DFT results

the strontium calcium ruthenium oxide SrCaRu$_2$O$_6$ [Pmc2$_1$] was studied in r2SCAN meta-GGA, where its volumetric mass density equals 6.01 g/cm³, its energy above the lowest-energy combination of other phases equals 10 meV atom⁻¹, its cohesive energy equals 5.40 eV per atom and its total DOS at the Fermi energy equals 0.29 per eV per atom. the Rh-Zr-In compound Rh$_2$ZrIn [Fm$\bar{3}$m] (spin-restricted) was studied in r2SCAN meta-GGA, where its heat of formation equals -0.82 eV per atom. MnBr2 [Pna21] was studied in r²SCAN+U+rVV10, where its net magnetic moment μ equals 0.00 μB per atom. the Th-Au-In compound ThAuIn [P$\bar{6}$2m] was studied in r2SCAN meta-GGA, where its heat of formation equals -0.68 eV per atom.